Computed values

At the MACE-MPA-0 (machine-learned potential) level, monoclinic GeO8Si2Zr [P2/m] shows a formation energy of -2.60 eV per atom.

According to LDA, CdMgW2O8 [P2] has a formation energy of -2.46 eV per atom.

At the PET-OMAD-S (machine-learned potential) level, rhombohedral ordered Zn0.5Hg0.5Se0.5Te0.5 [R3m] shows a formation energy of -0.29 eV per atom.

According to PET-OMAD-S (machine-learned potential), hexagonal CdSe has a formation energy of -0.57 eV per atom. In experiments on it, the formation enthalpy is -143.8 kJ/mol (α, 298.15 K, second law evaluation, transpiration vapour pressure).

According to PBEsol, orthorhombic Nb2O5 [Pmmn] has a formation energy of -2.70 eV per atom. In the lab, Nb2O5 (high-temperature form, P2/m) shows a formation enthalpy of -454 kcal/mol (298 K).

According to r2SCAN, trigonal Hf2N6Ta3Zr [P3m1] has a formation energy of -1.53 eV per atom.

According to LDA, monoclinic PtS4Sn [P2/m] has a formation energy of -0.56 eV per atom.

At the r2SCAN level, orthorhombic Br2Cs2I4PbSn [Pmmm] (remark: doubtful: it includes the strain energy of another functional's geometry) shows a formation energy of -1.33 eV per atom.